DFT results

[DFT (PBEsol)] ZrTi7N4 (Cm): a = 9.942 Å, cell length b = 6.084 Å, unit-cell edge length c = 4.971 Å, D_calc = 5.329 g/cc, average nearest-neighbour interatomic distance = 2.066 Å, interaxial angle β in the conventional cell = 91.49 °